r2SCAN-D4/SMD//B3LYP-D4 predicts that the Si-H bond of Si(SiH$_{3}$)(OH)$_{2}$-H, a cluster model of Si, cleaved in water by OH⁻ with N(CH$_{3}$)$_{4}$⁺ (with 3 extra water molecules treated explicitly, 1 mol L⁻¹ preassembled etchant, via an associative pathway) (remark: this method missed its lab check) has a free energy of the pre-reaction complex with respect to the isolated reactants at 25 °C of -22.8 kJ mol⁻¹, a free energy ΔG of the reaction intermediate referenced to infinitely separated reactants (adduct, 25 °C) of 3.3 kJ mol⁻¹, a Gibbs free energy of TS2 (Si–H bond cleavage with H transfer) relative to the separated reactants at 25 °C of 21.9 kJ mol⁻¹ and a Gibbs free energy of the product complex relative to the separated reactants at 25 °C of -114.5 kJ mol⁻¹.

r2SCAN-D4/SMD//B3LYP-D4 predicts that Si–Si bond cleavage in the silicon cluster model SiH$_{2}$F-SiH$_{3}$ by OH⁻ in the presence of N(CH$_{3}$)$_{4}$⁺ in aqueous solution (with 3 extra water molecules treated explicitly, 1 mol L⁻¹ preassembled etchant, via an associative pathway) (remark: this method missed its lab check) has a free energy of the pre-reaction complex with respect to the isolated reactants at 25 °C of 28.4 kJ mol⁻¹, a free energy ΔG of the reaction intermediate referenced to infinitely separated reactants (adduct, 25 °C) of -17.5 kJ mol⁻¹, a Gibbs free energy of TS2 (Si–Si cleavage and H transfer) relative to the separated reactants at 25 °C of 8.2 kJ mol⁻¹ and a Gibbs free energy of the product complex relative to the separated reactants at 25 °C of -122.2 kJ mol⁻¹.

r2SCAN-D4/SMD//B3LYP-D4 predicts that the aqueous cleavage of the Si-O bond of Si(C(CH3)3)(OH)2-OSiH3 (a cluster model of a low-k film or a silane's monolayer) by water (3 further explicit waters, in pure water, associative path) (remark: this method missed its lab check) has a free energy of the pre-reaction complex with respect to the isolated reactants at 25 °C of 4.9 kJ mol⁻¹, a free energy ΔG of the reaction intermediate referenced to infinitely separated reactants (adduct, 25 °C) of 105.1 kJ mol⁻¹ and a Gibbs free energy of the product complex relative to the separated reactants at 25 °C of 20.2 kJ mol⁻¹.

ωB97M-V/C-PCM//B3LYP-D4 gives the aqueous cleavage of the Zr-O bond of Zr(OSiH3)2(OH)-OSiH3 (a cluster model of a silicate of Zr) by water (3 further explicit waters, in pure water, hydrolysis) (remark: this method missed its lab check; includes the metal's uptake of water; the metal may hold too few waters; forms with a further bridge, which can be much lower, were left out) a free energy of the pre-reaction complex with respect to the isolated reactants at 25 °C of -46.7 kJ mol⁻¹, a G(TS) − ΣG(isolated reactants) for Zr–O bond cleavage at 25 °C of 19.5 kJ mol⁻¹ and a Gibbs free energy of the product complex relative to the separated reactants at 25 °C of -16.1 kJ mol⁻¹.

r2SCAN-D4/SMD//B3LYP-D4 predicts that H$_{3}$O⁺-mediated acidic hydrolysis of the Si-H bond of SiH$_{2}$(SiH$_{3}$)-H in water (model of silicon) (3 extra explicit H2O, [etchant] = 1 M, direct route, no adduct) (remark: this method missed its lab check; probably too high, as the hydronium must stay beside the bond) has a free energy of the pre-reaction complex with respect to the isolated reactants at 25 °C of 33.0 kJ mol⁻¹ and a ΔG(separated reactants → TS) at 25 °C for Si–H rupture accompanied by Si–O formation and 2 H transfers of 119.5 kJ mol⁻¹.

PBE0-D3(BJ)/SMD//B3LYP-D4 gives the aqueous cleavage of the Si-O bond of Si(OH)3-OSi(OSiH3)3 (a cluster model of SiO2) by H3PO4 (3 further explicit waters, etchant at 1 mol/L, associative path) (remark: this method missed its lab check) a free energy of the pre-reaction complex with respect to the isolated reactants at 25 °C of 11.7 kJ mol⁻¹, a G$_{rel}$ of the 1st TS (forming Si–O bond, 25 °C, zero at separated reactants) of 52.4 kJ mol⁻¹, a Gibbs free energy at 25 °C of adduct intermediate Int1 referenced to the infinitely separated reactants of 49.8 kJ mol⁻¹, a G$_{rel}$ of the 2nd TS (H transfer, 25 °C, reference: reactants at infinite separation) of 61.2 kJ mol⁻¹, a Gibbs free energy change from the separated reactants to the second intermediate, an adduct, at 25 °C of 65.3 kJ mol⁻¹ and a ΔG(separated reactants → Si-O cleavage TS3) at 25 °C of 71.0 kJ mol⁻¹.

ωB97M-V/SMD//B3LYP-D4 predicts that the reaction in water in which peracetic acid oxidizes the Si–Si bond of Si(OH)$_{3}$–Si(SiH$_{3}$)$_{3}$ (a molecular model of silicon) (3 additional explicit water molecules, 1 M etchant, stepwise oxidation) (remark: this method missed its lab check) has a free energy of the pre-reaction complex with respect to the isolated reactants at 25 °C of 14.8 kJ mol⁻¹, a Gibbs free energy of the first transition state (Si-O bond formation and H transfer) relative to the separated reactants at 25 °C of 68.5 kJ mol⁻¹, a Gibbs free energy at 25 °C of adduct intermediate Int1 referenced to the infinitely separated reactants of 62.6 kJ mol⁻¹, a Gibbs free energy change from the separated reactants to the second intermediate, an adduct, at 25 °C of 44.6 kJ mol⁻¹, a TS3 Gibbs energy relative to the separated reactants at 25 °C (Si-O formation, Si-Si rupture, O-O rupture, H transfer) of 66.5 kJ mol⁻¹ and a Gibbs free energy of the product complex relative to the separated reactants at 25 °C of -504.1 kJ mol⁻¹.

r2SCAN-D4/SMD//B3LYP-D4 predicts that HF-mediated Si–O bond scission in the SiO$_{2}$ model cluster SiF$_{3}$-OSiH$_{3}$ in water (associative pathway, 6 additional explicit waters, etchant concentration 1 mol/L) (remark: this method missed its lab check) has a free energy of the pre-reaction complex with respect to the isolated reactants at 25 °C of 26.3 kJ mol⁻¹, a Gibbs free energy at 25 °C of adduct intermediate Int1 referenced to the infinitely separated reactants of -15.4 kJ mol⁻¹, a Gibbs energy at 25 °C of the second transition state, where the silicon–oxygen bond forms, referenced to infinitely separated reactants of 9.8 kJ mol⁻¹, a Gibbs free energy change from the separated reactants to the second intermediate, an adduct, at 25 °C of -6.9 kJ mol⁻¹, a Gibbs energy ΔG at 25 °C of the third intermediate (an adduct) referenced to infinitely separated reactants of -11.8 kJ mol⁻¹ and a ΔG(TS4) vs. separated reactants (Si-O breaks, H transfer, 25 °C) of 9.1 kJ mol⁻¹.

r2SCAN-D4/SMD//B3LYP-D4 predicts that the Sc-N bond cleavage of Sc(OH)F(H$_{2}$O)-NHSc(OH)$_{2}$(H$_{2}$O) by aqueous H$_{2}$O$_{2}$ on a path conserving the O-O bond of H$_{2}$O$_{2}$, with Sc(OH)F(H$_{2}$O)-NHSc(OH)$_{2}$(H$_{2}$O) a cluster model of ScN (3 additional explicit waters, etchant concentration 1 mol/L, via initial coordination of the entering group to the metal) (remark: this method missed its lab check; includes the metal's uptake of water; the metal may hold too few waters; forms with a further bridge, which can be much lower, were left out) has a free energy of the pre-reaction complex with respect to the isolated reactants at 25 °C of -79.8 kJ mol⁻¹, a Gibbs free energy of the first transition state (Sc-O bond formation and H transfer) relative to the separated reactants at 25 °C of -52.6 kJ mol⁻¹, a relative Gibbs energy ΔG of the intermediate (bond uncleaved, incoming non-water group bound to the metal, 25 °C, separated reactants as zero) of -99.5 kJ mol⁻¹, a ΔG‡ of the second TS (Sc–N scission with H transfer, 25 °C) measured from the separated reactants of -60.9 kJ mol⁻¹ and a Gibbs free energy of the product complex relative to the separated reactants at 25 °C of -163.8 kJ mol⁻¹.

LC-ωPBE-D3(BJ)/SMD//B3LYP-D4 predicts that borosilicate glass B-O scission by H$_{2}$F$_{3}$⁻ (aqueous, cluster model BF$_{2}$-OSi(OH)$_{3}$) (associative pathway, 3 additional explicit waters, etchant concentration 1 mol/L) (remark: this method missed its lab check) has a free energy of the pre-reaction complex with respect to the isolated reactants at 25 °C of 10.4 kJ mol⁻¹, a Gibbs free energy at 25 °C of adduct intermediate Int1 referenced to the infinitely separated reactants of -37.5 kJ mol⁻¹, a Gibbs free energy change from the separated reactants to the second intermediate, an adduct, at 25 °C of -19.6 kJ mol⁻¹, a Gibbs energy of the third transition state relative to the separated reactants (B-F forms and B-O breaks, 25 °C) of 30.5 kJ/mol and a Gibbs free energy of the product complex relative to the separated reactants at 25 °C of -70.4 kJ mol⁻¹.

LC-ωPBE-D3(BJ)/SMD//B3LYP-D4 gives the oxidation of the Si–Ge bond in SiH(GeH$_{3}$)$_{2}$-GeH$_{3}$ (a cluster model of SiGe) by aqueous H$_{2}$O$_{2}$ in the presence of F⁻ (+3 explicit H2O, [preassociated etchant] = 1 M, stepwise oxidation) (remark: this method missed its lab check) a free energy of the pre-reaction complex with respect to the isolated reactants at 25 °C of 19.2 kJ mol⁻¹, a Gibbs activation energy ΔG‡ of TS1 measured from the separate reactants (2 H transfers with formation of the Si-O bond, 25 °C) of 87.7 kJ mol⁻¹, a free energy ΔG of the reaction intermediate referenced to infinitely separated reactants (adduct, 25 °C) of 87.1 kJ mol⁻¹, a free energy of the second transition state (formation of the Ge-O bond, cleavage of the Si-Ge and O-O bonds and hydrogen transfer) with respect to the isolated reactants at 25 °C of 137.5 kJ mol⁻¹ and a Gibbs free energy of the product complex relative to the separated reactants at 25 °C of -386.6 kJ mol⁻¹.

LC-ωPBE-D3(BJ)/SMD//B3LYP-D4 gives the breaking of the Si-N bond by F⁻(aq) in silicon nitride modeled as the cluster SiF₃-NHSi(OH)₃ (3 further explicit waters, etchant at 1 mol/L, associative path) (remark: this method missed its lab check) a free energy of the pre-reaction complex with respect to the isolated reactants at 25 °C of 14.0 kJ mol⁻¹, a G$_{rel}$ of the 1st TS (forming Si–F bond, 25 °C, zero at separated reactants) of 22.2 kJ mol⁻¹, a Gibbs free energy at 25 °C of adduct intermediate Int1 referenced to the infinitely separated reactants of -30.8 kJ mol⁻¹, a Gibbs energy at 25 °C of the second transition state, where the silicon–oxygen bond forms, referenced to infinitely separated reactants of 7.4 kJ mol⁻¹, a Gibbs free energy change from the separated reactants to the second intermediate, an adduct, at 25 °C of 1.5 kJ mol⁻¹ and a Gibbs energy ΔG of transition state 3 (involving 2 hydrogen transfers) at 25 °C referenced to the reactants at infinite separation of 15.0 kJ mol⁻¹.

PBE0-D3(BJ)/SMD//B3LYP-D4 gives the aqueous cleavage of the Si-O bond of Si(NH2)2(OH)-OSiH3 (a cluster model of silicon oxynitride) by HO2⁻ (keeping its O-O bond) (associative pathway, 3 additional explicit waters, etchant concentration 1 mol/L) (remark: this method missed its lab check) a free energy of the pre-reaction complex with respect to the isolated reactants at 25 °C of -4.6 kJ mol⁻¹, a Gibbs free energy of the first transition state (Si-O bond formation and H transfer) relative to the separated reactants at 25 °C of 45.4 kJ mol⁻¹, a Gibbs free energy at 25 °C of adduct intermediate Int1 referenced to the infinitely separated reactants of 10.2 kJ mol⁻¹, a G$_{rel}$ of the 2nd TS (H transfer, 25 °C, reference: reactants at infinite separation) of 20.8 kJ mol⁻¹, a Gibbs free energy change from the separated reactants to the second intermediate, an adduct, at 25 °C of -5.1 kJ mol⁻¹ and a free energy of the Si–O bond-forming transition state TS3 relative to the isolated reactants at 25 °C of 41.7 kJ mol⁻¹.

ωB97M-V/SMD//B3LYP-D4 gives acid hydrolysis of the Si–O bond in the SiO$_{2}$ cluster model Si(OSiH$_{3}$)$_{2}$(OH)-OH by aqueous H$_{3}$O⁺ (associative pathway, 3 additional explicit waters, etchant concentration 1 mol/L) (remark: this method missed its lab check; probably too high, as the hydronium must stay beside the bond) a free energy of the pre-reaction complex with respect to the isolated reactants at 25 °C of 36.2 kJ mol⁻¹, a G$_{rel}$ of the 1st TS (forming Si–O bond, 25 °C, zero at separated reactants) of 71.9 kJ mol⁻¹, a free energy ΔG of the reaction intermediate referenced to infinitely separated reactants (adduct, 25 °C) of 65.6 kJ mol⁻¹, a G$_{rel}$(TS2) at 25 °C (Si–O bond rupture, isolated reactants = 0) of 69.8 kJ mol⁻¹ and a Gibbs free energy of the product complex relative to the separated reactants at 25 °C of 36.1 kJ mol⁻¹.

r2SCAN-D4/SMD//B3LYP-D4 predicts that Si-Ge bond breaking by OH⁻(aq) in SiGe modeled as a SiH$_{2}$(GeH$_{3}$)-GeH$_{3}$ cluster (associative pathway, 2 additional explicit waters, etchant concentration 1 mol/L) (remark: this method missed its lab check) has a free energy of the pre-reaction complex with respect to the isolated reactants at 25 °C of 27.0 kJ mol⁻¹, a G$_{rel}$ of the 1st TS (forming Si–O bond, 25 °C, zero at separated reactants) of 42.2 kJ mol⁻¹, a Gibbs free energy at 25 °C of adduct intermediate Int1 referenced to the infinitely separated reactants of 13.1 kJ mol⁻¹, a G$_{rel}$(TS2) at 25 °C (Si–Ge bond rupture, isolated reactants = 0) of 34.8 kJ mol⁻¹, a ΔG of the second intermediate vs. separated reactants (bond broken, new group bound to the center, 25 °C) of 2.2 kJ mol⁻¹ and a relative Gibbs energy of the third transition state (hydrogen transfer, 25 °C, separated reactants = 0) of 0.3 kJ mol⁻¹.

ωB97M-V/C-PCM//B3LYP-D4 predicts that the aqueous cleavage of the Si-Si bond of SiH(OSiH3)2-SiH3 (a cluster model of silicon's native oxide) by OH⁻ with N(CH3)4⁺ (3 further explicit waters, etchant at 1 mol/L, its parts already together, associative path) (remark: this method missed its lab check) has a free energy of the pre-reaction complex with respect to the isolated reactants at 25 °C of 27.2 kJ mol⁻¹, a Gibbs free energy of the first transition state (Si-O bond formation and H transfer) relative to the separated reactants at 25 °C of 28.4 kJ mol⁻¹, a Gibbs free energy at 25 °C of adduct intermediate Int1 referenced to the infinitely separated reactants of -14.5 kJ mol⁻¹, a G$_{rel}$ of the second TS (Si–Si bond rupture, 25 °C, zero at the isolated reactants) of -10.8 kJ mol⁻¹, a ΔG of the second intermediate vs. separated reactants (bond broken, new group bound to the center, 25 °C) of -39.0 kJ mol⁻¹ and a relative Gibbs energy of the third transition state (hydrogen transfer, 25 °C, separated reactants = 0) of -34.5 kJ mol⁻¹.

DLPNO-CCSD(T)/CBS//B3LYP-D4 plus ωB97M-V/SMD solvation gives the aqueous cleavage of the Si-H bond of Si(SiH3)(OH)2-H (a cluster model of silicon) by F⁻ with NH4⁺ (3 further explicit waters, etchant at 1 mol/L, its parts already together, associative path) (remark: this method missed its lab check) a free energy of the pre-reaction complex with respect to the isolated reactants at 25 °C of 17.2 kJ mol⁻¹, a G$_{rel}$ of the 1st TS (forming Si–F bond, 25 °C, zero at separated reactants) of 38.9 kJ mol⁻¹, a free energy ΔG of the reaction intermediate referenced to infinitely separated reactants (adduct, 25 °C) of 30.7 kJ mol⁻¹, a Gibbs free energy of TS2 (Si–H bond cleavage with H transfer) relative to the separated reactants at 25 °C of 69.8 kJ mol⁻¹ and a Gibbs free energy of the product complex relative to the separated reactants at 25 °C of -65.0 kJ mol⁻¹.

r2SCAN-D4/SMD//B3LYP-D4 gives the aqueous-phase reaction AlCl₂(H₂O)-NHAl(OH)₂(H₂O) + H₂O₂ breaking the Al-N bond but not the O-O bond of H₂O₂ (cluster model of AlN) (3 further explicit waters, etchant at 1 mol/L, a path on which the metal first binds the new group) (remark: this method missed its lab check; includes the metal's uptake of water; the metal may hold too few waters; forms with a further bridge, which can be much lower, were left out) a free energy of the pre-reaction complex with respect to the isolated reactants at 25 °C of -26.6 kJ mol⁻¹, a Gibbs free energy of the first transition state (Al-O bond formation and H transfer) relative to the separated reactants at 25 °C of 5.2 kJ mol⁻¹, a relative Gibbs energy ΔG of the intermediate (bond uncleaved, incoming non-water group bound to the metal, 25 °C, separated reactants as zero) of -7.3 kJ mol⁻¹, a G$_{rel}$(TS2) at 25 °C (Al–N bond rupture, isolated reactants = 0) of 49.8 kJ mol⁻¹ and a Gibbs free energy of the product complex relative to the separated reactants at 25 °C of -63.1 kJ mol⁻¹.

LC-ωPBE-D3(BJ)/SMD//B3LYP-D4 predicts that acid hydrolysis of the Sc–N bond in the ScN cluster model ScCl$_{2}$(H$_{2}$O)-NHSc(OH)$_{2}$(H$_{2}$O) by aqueous H$_{3}$O⁺ (extra explicit H2O: 3, etchant: 1 mol/L, reaction type: hydrolysis) (remark: this method missed its lab check; includes the metal's uptake of water; the metal may hold too few waters; forms with a further bridge, which can be much lower, were left out) has a free energy of the pre-reaction complex with respect to the isolated reactants at 25 °C of -130.3 kJ mol⁻¹, a Gibbs energy of the transition state relative to the separated reactants (Sc-N breaks and 2 H transfers, 25 °C) of -64.0 kJ/mol and a Gibbs free energy of the product complex relative to the separated reactants at 25 °C of -172.9 kJ mol⁻¹.

LC-ωPBE-D3(BJ)/SMD//B3LYP-D4 gives the oxidative attack of H₂O₂ on the Al–N bond of the AlCl₂(H₂O)–NH₂ cluster model of AlN in water (3 further explicit waters, etchant at 1 mol/L, multistep oxidation) (remark: this method missed its lab check; includes the metal's uptake of water; the metal may hold too few waters) a free energy of the pre-reaction complex with respect to the isolated reactants at 25 °C of 1.2 kJ mol⁻¹, a Gibbs free energy of the first transition state (Al-O bond formation and H transfer) relative to the separated reactants at 25 °C of 52.4 kJ mol⁻¹, a relative Gibbs energy ΔG of the intermediate (bond uncleaved, incoming non-water group bound to the metal, 25 °C, separated reactants as zero) of 5.6 kJ mol⁻¹, a TS2 Gibbs energy relative to the reactant asymptote, N-O forming, Al-N breaking, O-O breaking, 2 H transfers, 25 °C of 187.4 kJ mol⁻¹ and a Gibbs free energy of the product complex relative to the separated reactants at 25 °C of -100.4 kJ mol⁻¹.

ωB97M-V/SMD//B3LYP-D4 predicts that the GeH$_{2}$(SiH$_{3}$)-SiH$_{3}$ + H$_{2}$O$_{2}$ reaction in water (Ge–Si bond oxidation, cluster model of SiGe) (4 additional explicit water molecules, 1 M etchant, stepwise oxidation) (remark: this method missed its lab check) has a free energy of the pre-reaction complex with respect to the isolated reactants at 25 °C of 27.4 kJ mol⁻¹, a ΔG (separated reactants → intermediate, bond uncleaved, T = 25 °C) of 103.8 kJ mol⁻¹, a Gibbs energy of the second transition state relative to the separated reactants (Ge-O forms, Ge-Si breaks, O-O breaks and H transfer, 25 °C) of 120.1 kJ/mol and a Gibbs free energy of the product complex relative to the separated reactants at 25 °C of -397.7 kJ mol⁻¹.

r2SCAN-D4/SMD//B3LYP-D4 gives the aqueous cleavage of the Si-Si bond of SiH(SiH3)2-SiH3 (a cluster model of silicon) by F⁻ (6 further explicit waters, etchant at 1 mol/L, direct path with no adduct) (remark: this method missed its lab check) a free energy of the pre-reaction complex with respect to the isolated reactants at 25 °C of 27.8 kJ mol⁻¹, a free energy at 25 °C of the bond-cleaved intermediate with a new group on the centre, relative to the isolated reactants of 110.2 kJ mol⁻¹, a Gibbs free energy of TS2 (Si–O bond formation and 2 H transfers) relative to the separated reactants at 25 °C of 112.6 kJ mol⁻¹ and a Gibbs free energy of the product complex relative to the separated reactants at 25 °C of -3.9 kJ mol⁻¹.

r2SCAN-D4/SMD//B3LYP-D4 gives the aqueous oxidation of the Ge-Si bond of Ge(SiH3)(OH)F-SiH3 (a cluster model of SiGe) by H2O2 (3 further explicit waters, etchant at 1 mol/L, multistep oxidation) (remark: this method missed its lab check) a free energy of the pre-reaction complex with respect to the isolated reactants at 25 °C of 13.5 kJ mol⁻¹, a free energy of INT1 (bond still intact) relative to isolated reactants at 25 °C of 52.6 kJ mol⁻¹, a free energy of INT2 (bond broken, no replacement group bound) with respect to the isolated reactants at 25 °C of 27.6 kJ mol⁻¹, a Gibbs energy of the third transition state relative to the separated reactants (Ge-O forms, O-O breaks and 3 H transfers, 25 °C) of 39.8 kJ/mol and a Gibbs free energy of the product complex relative to the separated reactants at 25 °C of -431.2 kJ mol⁻¹.

PBE0-D3(BJ)/SMD//B3LYP-D4 gives the aqueous-phase scission of the Si-O linkage by HF in the Si(CH$_{3}$)F$_{2}$-OSiH$_{3}$ cluster representing a low-κ SiCOH dielectric (associative pathway, 3 additional explicit waters, etchant concentration 1 mol/L) (remark: this method missed its lab check) a free energy of the pre-reaction complex with respect to the isolated reactants at 25 °C of 33.1 kJ mol⁻¹, a Gibbs activation energy ΔG‡ of TS1 measured from the separate reactants (2 H transfers with formation of the Si-F bond, 25 °C) of 56.0 kJ mol⁻¹, a Gibbs free energy at 25 °C of adduct intermediate Int1 referenced to the infinitely separated reactants of 45.1 kJ mol⁻¹, a G$_{rel}$ of the 2nd TS (H transfer, 25 °C, reference: reactants at infinite separation) of 52.5 kJ mol⁻¹, a Gibbs free energy change from the separated reactants to the second intermediate, an adduct, at 25 °C of 51.0 kJ mol⁻¹ and a ΔG(separated reactants → Si-O cleavage TS3) at 25 °C of 53.9 kJ mol⁻¹.

PBE0-D3(BJ)/SMD//B3LYP-D4 gives the aqueous cleavage of the Si-Si bond of SiF-Si at a corner of a ten-atom cage cut from silicon and capped with H, as on a (111) face (a cluster model of silicon) by acid hydrolysis with H3O⁺ (associative pathway, 3 additional explicit waters, etchant concentration 1 mol/L) (remark: this method missed its lab check; a structure keeps a stray imaginary mode; probably too high, as the hydronium must stay beside the bond) a free energy of the pre-reaction complex with respect to the isolated reactants at 25 °C of 32.9 kJ mol⁻¹.

r2SCAN-D4/SMD//B3LYP-D4 predicts that In-N bond breaking by HF$_{2}$⁻(aq) in InN modeled as an InF$_{2}$(H$_{2}$O)-NHIn(OH)$_{2}$(H$_{2}$O) cluster (3 additional explicit waters, etchant concentration 1 mol/L, via initial coordination of the entering group to the metal) (remark: this method missed its lab check; includes the metal's uptake of water; the metal may hold too few waters; forms with a further bridge, which can be much lower, were left out) has a free energy of the pre-reaction complex with respect to the isolated reactants at 25 °C of -79.0 kJ mol⁻¹, a Gibbs free energy of the first transition state (In-F bond formation and In-O bond cleavage) relative to the separated reactants at 25 °C of -53.7 kJ mol⁻¹, a relative Gibbs energy ΔG of the intermediate (bond uncleaved, incoming non-water group bound to the metal, 25 °C, separated reactants as zero) of -93.1 kJ mol⁻¹, a ΔG‡ of the second TS (In–N scission with H transfer, 25 °C) measured from the separated reactants of -24.6 kJ mol⁻¹ and a Gibbs free energy of the product complex relative to the separated reactants at 25 °C of -109.3 kJ mol⁻¹.

ωB97M-V/SMD//B3LYP-D4 gives the aqueous cleavage of the Si-P bond of SiH2(OH)-PH2 (a cluster model of phosphorus-doped silicon) by OH⁻ with N(CH3)4⁺ (3 further explicit waters, etchant at 1 mol/L, its parts already together, associative path) (remark: this method missed its lab check) a free energy of the pre-reaction complex with respect to the isolated reactants at 25 °C of -19.8 kJ mol⁻¹, a Gibbs free energy of the first transition state (Si-O bond formation and H transfer) relative to the separated reactants at 25 °C of 33.5 kJ mol⁻¹, a Gibbs free energy at 25 °C of adduct intermediate Int1 referenced to the infinitely separated reactants of -5.4 kJ mol⁻¹, a ΔG of the second intermediate vs. separated reactants (bond broken, new group bound to the center, 25 °C) of -31.7 kJ mol⁻¹, a relative Gibbs energy of the third transition state (hydrogen transfer, 25 °C, separated reactants = 0) of -25.1 kJ mol⁻¹ and a Gibbs free energy of the product complex relative to the separated reactants at 25 °C of -85.6 kJ mol⁻¹.

ωB97M-V/C-PCM//B3LYP-D4 predicts that acid hydrolysis of the In–P bond in the InP cluster model In(OH)$_{2}$(H$_{2}$O)-PH$_{2}$ by aqueous H$_{3}$O⁺ (1 M etchant, no further explicit water, hydrolysis) (remark: this method missed its lab check; includes the metal's uptake of water; the metal may hold too few waters; with so few waters the separated reactants lie too high, so the etchant seems too reactive) has a free energy of the pre-reaction complex with respect to the isolated reactants at 25 °C of -117.7 kJ mol⁻¹, a Gibbs energy of TS1 with respect to the separated reactants at 25 °C, step with 2 H transfers of 3.5 kJ mol⁻¹, a ΔG(intermediate) vs. separated reactants (bond intact, no new ligand on the metal except H2O, 25 °C) of -74.2 kJ mol⁻¹ and a Gibbs free energy of the product complex relative to the separated reactants at 25 °C of -30.9 kJ mol⁻¹.

ωB97M-V/C-PCM//B3LYP-D4 predicts that neutral Si–N hydrolysis of SiF$_{3}$-NHSiH$_{3}$ (Si3N4 cluster model) in water (+6 explicit H2O, pure H2O, associative) (remark: this method missed its lab check) has a free energy of the pre-reaction complex with respect to the isolated reactants at 25 °C of 28.5 kJ mol⁻¹, a Gibbs free energy at 25 °C of adduct intermediate Int1 referenced to the infinitely separated reactants of 14.9 kJ mol⁻¹, a G$_{rel}$ of the 2nd TS (H transfer, 25 °C, reference: reactants at infinite separation) of 13.8 kJ mol⁻¹, a Gibbs free energy change from the separated reactants to the second intermediate, an adduct, at 25 °C of -15.7 kJ mol⁻¹ and a Gibbs free energy of the product complex relative to the separated reactants at 25 °C of -39.5 kJ mol⁻¹.

r2SCAN-D4/SMD//B3LYP-D4 predicts that aqueous H$_{3}$PO$_{4}$ etching of the Hf–O bond of Hf(OH)$_{3}$-OZr(OH)$_{3}$ (cluster model of doped/mixed HfO$_{2}$) (3 additional explicit waters, etchant concentration 1 mol/L, via initial coordination of the entering group to the metal) (remark: this method missed its lab check; includes the metal's uptake of water; the metal may hold too few waters; forms with a further bridge, which can be much lower, were left out) has a free energy of the pre-reaction complex with respect to the isolated reactants at 25 °C of -95.9 kJ mol⁻¹, a G$_{rel}$ of the 1st TS (forming Hf–O bond, 25 °C, zero at separated reactants) of -88.7 kJ mol⁻¹, a G(first intermediate) − G(separated reactants) at 25 °C (intermediate with the bond intact and a new non-water group on the metal) of -140.8 kJ mol⁻¹, a Gibbs free energy change at 25 °C from the separated reactants to the second intermediate, with the bond intact and a new non-water ligand on the metal center of -108.4 kJ mol⁻¹, a ΔG(separated reactants → Hf-O cleavage TS3) at 25 °C of -92.7 kJ mol⁻¹ and a Gibbs free energy of the product complex relative to the separated reactants at 25 °C of -118.6 kJ mol⁻¹.

r2SCAN-D4/SMD//B3LYP-D4 gives the MoO$_{2}$(OH)-NHMoO$_{2}$OH + H$_{3}$PO$_{4}$ reaction in water (Mo–N cleavage, cluster model of an oxidized Mo nitride surface) (3 additional explicit waters, etchant concentration 1 mol/L, via initial coordination of the entering group to the metal) (remark: this method missed its lab check; includes the metal's uptake of water; the metal may hold too few waters; forms with a further bridge, which can be much lower, were left out) a free energy of the pre-reaction complex with respect to the isolated reactants at 25 °C of -16.8 kJ mol⁻¹, a G$_{rel}$ of the 1st TS (forming Mo–O bond, 25 °C, zero at separated reactants) of -8.6 kJ mol⁻¹, a G(first intermediate) − G(separated reactants) at 25 °C (intermediate with the bond intact and a new non-water group on the metal) of -20.6 kJ mol⁻¹, a Gibbs free energy change at 25 °C from the separated reactants to the second intermediate, with the bond intact and a new non-water ligand on the metal center of -50.2 kJ mol⁻¹ and a Gibbs free energy of the product complex relative to the separated reactants at 25 °C of -83.0 kJ mol⁻¹.

ωB97M-V/C-PCM//B3LYP-D4 predicts that acid hydrolysis of the Al–As bond in the AlAs cluster model Al(OH)$_{2}$(H$_{2}$O)-AsH$_{2}$ by aqueous H$_{3}$O⁺ (extra explicit H2O: 3, etchant: 1 mol/L, reaction type: hydrolysis) (remark: this method missed its lab check; includes the metal's uptake of water; the metal may hold too few waters) has a free energy of the pre-reaction complex with respect to the isolated reactants at 25 °C of -15.9 kJ mol⁻¹, a Gibbs energy of the transition state relative to the separated reactants (Al-As breaking and H transfer, 25 °C) of 35.1 kJ mol⁻¹ and a Gibbs free energy of the product complex relative to the separated reactants at 25 °C of -76.0 kJ mol⁻¹.